Calculated properties

NbP2 in C2/m by HISS => calculated bandgap 0.0 eV
ZrHfO4 in I41/a, no. 88 by r²SCAN => shear modulus (VRH average) 68.58 GPa, aggregate Young's modulus Y (VRH) 184.4 GPa, elastic stiffness constant C11 493.4 GPa, elastic stiffness constant C12 136.7 GPa, elastic stiffness constant C13 66.03 GPa, elastic stiffness constant C33 313.5 GPa
MgZnPbSnS4 in P2/m, -1.2% uniaxial strain along [010] by r2SCAN+rVV10 => calculated bandgap 0.0 eV
Ga2AsSb in Pmm2, no. 25 by PET-OMAD-S (machine-learned potential) => θ_D from elastic constants 266.3 K
TaNbCuNi in P4mm, no. 99 by r²SCAN => atomic volume 15 Å^3/atom
Sc4HfZrCo6 in I4/mmm, no. 139 by HSE => atomic volume 17 Å^3/atom
FeC2 in Pmmn, no. 59 by PET-OMat-S (machine-learned potential) => atomic volume 8 Å^3/atom
Ti2W2Ru in I4/mmm by GGA-PBEsol => atomic volume 15 Å^3/atom
Sr2RhAg in P4/mmm by DFT-LDA => calculated bandgap 0.0 eV
K2Na2TiTe4 in C222, no. 21, -1% (100) biaxial strain by GGA-PBEsol => atomic volume 39 Å^3/atom
Bi3GaP4 in Pm, no. 6, with the lattice vectors of In3GaP4 by HSE => calculated bandgap 0.0 eV
In2GaN3 in P-3m1, no. 164, uniaxial strain ∥ [0001]: -1.5% by PBEsol0 => calculated bandgap 2.2 eV